Calculated properties

methylated amorphous SiO2 with 2.8 Si-CH3/nm² and 1.4 OH/nm² (model of SiOCH), reaction O-H* + Si(OH)(OtBu)3 → O-Si(OH)(OtBu)2* + tBuOH (Si(OH)(OtBu)3 = tris(tert-butoxy)(hydroxy)silane) at a full inhibitor layer of (dimethylamino)trimethylsilane (bound by SiMe3(NMe2) + H* → SiC3H9* + C2H7N; 0.7 per nm²), 10 Pa gas pressure, 1.45 nm² cell by transition-state theory on optB88-vdW//r²SCAN+rVV10 (remark: not checked against measurements; one patch of a glass that a learned potential made; the slab may have a lower form; with estimated vibrations) → log10 of the rate constant of the reaction from the adsorbed state in s⁻¹ (250 °C) -7.5
F-terminated amorphous HfO2 (6.7 F nm⁻²), reaction MoCl5 → MoCl4* + Cl* at a full inhibitor layer of butanethiol (bound by BuSH + F* → C4H9S* + HF; 4.2 per nm²), less one molecule per cell,, 10 Pa gas pressure, 1.19 nm² cell by transition-state theory on rev-vdW-DF2//r²SCAN+rVV10 (remark: not checked against measurements; one patch of a glass that a learned potential made; the slab has a lower form; with estimated vibrations) → log10 of the rate constant of the reaction from the adsorbed state in s⁻¹ (400 °C) 3.7
bare W(110), reaction SiH2(NEt2)2 → SiH(NEt2)2* + H* (SiH2(NEt2)2 = bis(diethylamino)silane) at a full inhibitor layer of butanethiol (bound by BuSH → C4H9S* + ½ H2; 6.1 per nm²), 1.48 nm² cell, gas at 10 Pa by transition-state theory on optB88-vdW//r²SCAN+rVV10 (remark: not checked against measurements; from a constrained structure, not a true saddle; the inhibitors move aside, over an unknown barrier; with estimated vibrations) → log10 of the rate constant of the reaction from the adsorbed state in s⁻¹ (250 °C) -77.9